{"formula": "Ni6VTi", "sg": "Cmmm", "xc": "SOGGA", "ΔEf [eV atom⁻¹]": -0.36}